DFT results

the transition-state structure for vapor-phase formation of HOSiH₂OSiH₂F from HF and cyclo-(OSiH₂OSiH₂) (singlet path; second reactant: a molecular model of a siloxane ring of two Si; surface modeled: silica) was studied in ωB97X-D3(BJ), where its H-F distance (breaking bond) equals 1.24 Å, its H-F Mayer bond order (breaking bond) equals 0.40, its Si-O distance (breaking bond) equals 1.82 Å, its Si-O Mayer bond order (breaking bond) equals 0.74, its H-O distance (forming bond) equals 1.13 Å and its H-O Mayer bond order (forming bond) equals 0.53. the transition state of the gas-phase protolysis MoF5 + HCl → MoClF4 + HF (doublet path) was studied in ωB97X-D3(BJ), where its H-F distance (forming bond) equals 1.27 Å and its H-F Mayer bond order (forming bond) equals 0.32. Within ωB97X-D3(BJ), the product complex of the gas-phase silylation TiF4 + SiH2Cl2 → Ti(SiHCl2)F3 + HF (singlet) is found to have a H-F distance (bond that the reaction forms) of 0.96 Å and a H-F Mayer bond order (bond that the reaction forms) of 0.83. Within ωB97X-D3(BJ), the transition state (WF₆ + SiH₃NHSiH₃ → W(N(SiH₃)₂)F₅ + HF, gas phase) (singlet path; second reactant: a molecular model of an imide bridge; surface modeled: silicon nitride) is found to have a H-F distance (forming bond) of 1.03 Å and a H-F Mayer bond order (forming bond) of 0.69. Within ωB97X-D3(BJ), the WF₆···Si(NH₂)(OSiH₃)₃ reactant complex leading to W(NHSi(OSiH₃)₃)F₅ and HF in the gas phase (singlet; second reactant: a molecular model of an amino group on oxide; surface modeled: silicon oxynitride) is found to have a H-F distance (bond that the reaction forms) of 2.30 Å and a H-F Mayer bond order (bond that the reaction forms) of 0.00. the product complex for the gas-phase protonolysis reaction InF₃ + HCl → InClF₂ + HF (singlet state) was studied in ωB97X-D3(BJ), where its H-F distance (bond that the reaction forms) equals 0.98 Å and its H-F Mayer bond order (bond that the reaction forms) equals 0.79. Within ωB97X-D3(BJ), the transition state for the gas-phase protolysis reaction WF₆ + H₂O₂ → W(OOH)F₅ + HF (reaction path with 2S+1 = 1) is found to have a H-F distance (forming bond) of 1.04 Å and a H-F Mayer bond order (forming bond) of 0.67. Within ωB97X-D3(BJ), the gas-phase conversion of MoO₂F₂ to MoO₂(SiHCl₂)F via silylation by SiH₂Cl₂ with release of HF is found to have a H-F distance (new bond in the second product) of 0.93 Å and a H-F Mayer bond order (new bond in the second product) of 0.97. Within ωB97X-D3(BJ), the MoF₆···Si(NH₂)₄ reactant complex leading to Mo(NHSi(NH₂)₃)F₅ and HF in the gas phase (singlet; second reactant: a molecular model of an amino group; surface modeled: silicon nitride) is found to have a H-F distance (bond that the reaction forms) of 2.27 Å and a H-F Mayer bond order (bond that the reaction forms) of 0.00. Within ωB97X-D3(BJ), the transition-state structure for vapor-phase formation of NH₂SiH₂NHSiH₂F from HF and cyclo-(NHSiH₂NHSiH₂) (singlet path; second reactant: a molecular model of a silazane ring of two Si; surface modeled: silicon nitride) is found to have a H-F distance (breaking bond) of 1.14 Å, a H-F Mayer bond order (breaking bond) of 0.51, a Si-N distance (breaking bond) of 1.88 Å, a Si-N Mayer bond order (breaking bond) of 0.81, a H-N distance (forming bond) of 1.29 Å and a H-N Mayer bond order (forming bond) of 0.44. Within ωB97X-D3(BJ), the gas-phase reaction MoOF4 + Si(OH)(CH3)(OSiH3)2 → MoO(OSi(CH3)(OSiH3)2)F3 + HF (second reactant: a molecular model of a silanol beside a methyl; surface modeled: a low-k organosilicate) is found to have a H-F distance (new bond in the second product) of 0.93 Å and a H-F Mayer bond order (new bond in the second product) of 0.97. Within ωB97X-D3(BJ), the gas-phase protonolysis TS for NbF₅ + HN(CH₃)₂ → Nb(N(CH₃)₂)F₄ + HF (reaction path with 2S+1 = 1) is found to have a H-F distance (forming bond) of 0.94 Å and a H-F Mayer bond order (forming bond) of 0.90.